r2SCAN run on Cu4Dy3Ge4 (#71) finished: Dy 5d contribution to N(EF) in states per eV per Dy atom = 0.31, Cu 3d contribution to N(EF) in states per eV per Cu atom = 0.082, Ge 4s contribution to N(EF) in states per eV per Ge atom = 0.011, Ge 4p contribution to N(EF) in states per eV per Ge atom = 0.17
r2SCAN+rVV10 run on PuNp2Rb2Se6 (#12) finished: Np 6d contribution to N(EF) in states per eV per Np atom = 0.054, Np 5f contribution to N(EF) in states per eV per Np atom = 0.51, Pu 6d contribution to N(EF) in states per eV per Pu atom = 0.039, Pu 5f contribution to N(EF) in states per eV per Pu atom = 1.08, Se 4p contribution to N(EF) in states per eV per Se atom = 0.081
r2SCAN run on AlZnCuPd (#99) finished: Pd 4d contribution to N(EF) in states per eV per Pd atom = 0.19, Cu 3d contribution to N(EF) in states per eV per Cu atom = 0.073, Zn 3d contribution to N(EF) in states per eV per Zn atom = 0.008, Al 3p contribution to N(EF) in states per eV per Al atom = 0.30
r2SCAN run on Sc3Ir3Ge2B (P-62m) finished: Sc 3d contribution to N(EF) in states per eV per Sc atom = 0.37, Ir 5d contribution to N(EF) in states per eV per Ir atom = 0.29, Ge 4s contribution to N(EF) in states per eV per Ge atom = 0.008, Ge 4p contribution to N(EF) in states per eV per Ge atom = 0.18, B 2p contribution to N(EF) in states per eV per B atom = 0.16
r2SCAN run on Al2Ni4TiHf (#123) finished: Hf 5d contribution to N(EF) in states per eV per Hf atom = 0.71, Ti 3d contribution to N(EF) in states per eV per Ti atom = 0.98, Ni 3d contribution to N(EF) in states per eV per Ni atom = 0.68, Al 3p contribution to N(EF) in states per eV per Al atom = 0.34
r2SCAN run on In3Au8Ag2 (#12) finished: Ag 4d contribution to N(EF) in states per eV per Ag atom = 0.067, Au 5d contribution to N(EF) in states per eV per Au atom = 0.088, In 5s contribution to N(EF) in states per eV per In atom = 0.17, In 5p contribution to N(EF) in states per eV per In atom = 0.42
r2SCAN run on Pd2Ni2Ti2ZrAs4 (#6) finished: Zr 4d contribution to N(EF) in states per eV per Zr atom = 0.19, Ti 3d contribution to N(EF) in states per eV per Ti atom = 0.39, Ni 3d contribution to N(EF) in states per eV per Ni atom = 0.18, Pd 4d contribution to N(EF) in states per eV per Pd atom = 0.065, As 4s contribution to N(EF) in states per eV per As atom = 0.004, As 4p contribution to N(EF) in states per eV per As atom = 0.070
r2SCAN run on Al3Ga2Ba3 (#194) finished: Ba 5d contribution to N(EF) in states per eV per Ba atom = 0.43, Ga 4s contribution to N(EF) in states per eV per Ga atom = 0.022, Ga 4p contribution to N(EF) in states per eV per Ga atom = 0.47, Al 3p contribution to N(EF) in states per eV per Al atom = 0.30
r2SCAN run on Sn6Ti5Zr5 (#38) finished: Zr 4d contribution to N(EF) in states per eV per Zr atom = 0.63, Ti 3d contribution to N(EF) in states per eV per Ti atom = 1.09, Sn 5s contribution to N(EF) in states per eV per Sn atom = 0.004, Sn 5p contribution to N(EF) in states per eV per Sn atom = 0.066
r2SCAN run on WNb6Ta (#38) finished: Ta 5d contribution to N(EF) in states per eV per Ta atom = 1.14, Nb 4d contribution to N(EF) in states per eV per Nb atom = 1.02, W 5d contribution to N(EF) in states per eV per W atom = 0.73
r2SCAN run on Ag4AsSe3 (#9) finished: Ag 4d contribution to N(EF) in states per eV per Ag atom = 0.044, As 4s contribution to N(EF) in states per eV per As atom = 0.010, As 4p contribution to N(EF) in states per eV per As atom = 0.54, Se 4p contribution to N(EF) in states per eV per Se atom = 0.18
r2SCAN run on Zn4VTi (#123) finished: Ti 3d contribution to N(EF) in states per eV per Ti atom = 0.64, V 3d contribution to N(EF) in states per eV per V atom = 0.69, Zn 3d contribution to N(EF) in states per eV per Zn atom = 0.008
r2SCAN run on La3MgCo (C2/m) finished: La 5d contribution to N(EF) in states per eV per La atom = 1.11, La 4f contribution to N(EF) in states per eV per La atom = 0.11, Co 3d contribution to N(EF) in states per eV per Co atom = 0.40
r2SCAN run on Sn2CeBaS6 (#26) finished: Ba 5d contribution to N(EF) in states per eV per Ba atom = 0.005, Ce 5d contribution to N(EF) in states per eV per Ce atom = 0.021, Ce 4f contribution to N(EF) in states per eV per Ce atom = 1.05, Sn 5s contribution to N(EF) in states per eV per Sn atom = 0.023, Sn 5p contribution to N(EF) in states per eV per Sn atom = 0.004, S 3p contribution to N(EF) in states per eV per S atom = 0.015
r2SCAN run on NbNiSi2 (P4/nmm) finished: Nb 4d contribution to N(EF) in states per eV per Nb atom = 0.67, Ni 3d contribution to N(EF) in states per eV per Ni atom = 0.42, Si 3p contribution to N(EF) in states per eV per Si atom = 0.097
r2SCAN run on GaRhNiLaP (#129) finished: P 3p contribution to N(EF) in states per eV per P atom = 0.52
r2SCAN run on La12RuIr6 (R-3) finished: La 5d contribution to N(EF) in states per eV per La atom = 0.56, La 4f contribution to N(EF) in states per eV per La atom = 0.044, Ru 4d contribution to N(EF) in states per eV per Ru atom = 0.094, Ir 5d contribution to N(EF) in states per eV per Ir atom = 0.098
r2SCAN run on AlGaCu (#131) finished: Cu 3d contribution to N(EF) in states per eV per Cu atom = 0.066, Ga 4s contribution to N(EF) in states per eV per Ga atom = 0.058, Ga 4p contribution to N(EF) in states per eV per Ga atom = 0.32, Al 3p contribution to N(EF) in states per eV per Al atom = 0.27
r2SCAN run on Pd5Ba2Sb (#107) finished: Ba 5d contribution to N(EF) in states per eV per Ba atom = 0.18, Pd 4d contribution to N(EF) in states per eV per Pd atom = 0.40, Sb 5s contribution to N(EF) in states per eV per Sb atom = 0.011, Sb 5p contribution to N(EF) in states per eV per Sb atom = 0.85
r2SCAN run on Zn2Pt3La2 (#63) finished: La 5d contribution to N(EF) in states per eV per La atom = 0.85, La 4f contribution to N(EF) in states per eV per La atom = 0.097, Pt 5d contribution to N(EF) in states per eV per Pt atom = 0.19, Zn 3d contribution to N(EF) in states per eV per Zn atom = 0.008
r2SCAN run on Ga2InGe (#166) finished: In 5s contribution to N(EF) in states per eV per In atom = 0.097, In 5p contribution to N(EF) in states per eV per In atom = 0.36, Ga 4s contribution to N(EF) in states per eV per Ga atom = 0.083, Ga 4p contribution to N(EF) in states per eV per Ga atom = 0.31, Ge 4s contribution to N(EF) in states per eV per Ge atom = 0.045, Ge 4p contribution to N(EF) in states per eV per Ge atom = 0.41
r2SCAN run on Al3PdBa (#107) finished: Ba 5d contribution to N(EF) in states per eV per Ba atom = 0.56, Pd 4d contribution to N(EF) in states per eV per Pd atom = 0.18, Al 3p contribution to N(EF) in states per eV per Al atom = 0.40
r2SCAN run on Cu8ZnGe2 (Immm) finished: Cu 3d contribution to N(EF) in states per eV per Cu atom = 0.10, Zn 3d contribution to N(EF) in states per eV per Zn atom = 0.006, Ge 4s contribution to N(EF) in states per eV per Ge atom = 0.064, Ge 4p contribution to N(EF) in states per eV per Ge atom = 0.49
r2SCAN run on Pt5CrV4 (#123) finished: V 3d contribution to N(EF) in states per eV per V atom = 0.94, Cr 3d contribution to N(EF) in states per eV per Cr atom = 0.68, Pt 5d contribution to N(EF) in states per eV per Pt atom = 0.23
r2SCAN run on Al2IrCo2FeHf2 (#115) finished: Hf 5d contribution to N(EF) in states per eV per Hf atom = 0.19, Fe 3d contribution to N(EF) in states per eV per Fe atom = 0.42, Co 3d contribution to N(EF) in states per eV per Co atom = 0.24, Ir 5d contribution to N(EF) in states per eV per Ir atom = 0.18, Al 3p contribution to N(EF) in states per eV per Al atom = 0.15
r2SCAN run on Pd5Ni2 (#15) finished: Ni 3d contribution to N(EF) in states per eV per Ni atom = 0.90, Pd 4d contribution to N(EF) in states per eV per Pd atom = 0.68
r2SCAN run on In5Mn2Zr4 (#10) finished: Zr 4d contribution to N(EF) in states per eV per Zr atom = 0.66, Mn 3d contribution to N(EF) in states per eV per Mn atom = 0.67, In 5s contribution to N(EF) in states per eV per In atom = 0.031, In 5p contribution to N(EF) in states per eV per In atom = 0.21
r2SCAN run on Rh5MoV4 (#123) finished: V 3d contribution to N(EF) in states per eV per V atom = 1.17, Mo 4d contribution to N(EF) in states per eV per Mo atom = 0.79, Rh 4d contribution to N(EF) in states per eV per Rh atom = 0.38
r2SCAN run on CoNi2 (C2/m) finished: Co 3d contribution to N(EF) in states per eV per Co atom = 0.80, Ni 3d contribution to N(EF) in states per eV per Ni atom = 0.70
r2SCAN run on Cu6La2P5 (#139) finished: La 5d contribution to N(EF) in states per eV per La atom = 0.32, La 4f contribution to N(EF) in states per eV per La atom = 0.11, Cu 3d contribution to N(EF) in states per eV per Cu atom = 0.17, P 3p contribution to N(EF) in states per eV per P atom = 0.47
r2SCAN run on CuPt5W4 (#123) finished: W 5d contribution to N(EF) in states per eV per W atom = 0.73, Pt 5d contribution to N(EF) in states per eV per Pt atom = 0.44, Cu 3d contribution to N(EF) in states per eV per Cu atom = 0.12
r2SCAN run on InPt2Tb (#194) finished: Tb 5d contribution to N(EF) in states per eV per Tb atom = 0.56, Pt 5d contribution to N(EF) in states per eV per Pt atom = 0.21, In 5s contribution to N(EF) in states per eV per In atom = 0.048, In 5p contribution to N(EF) in states per eV per In atom = 0.70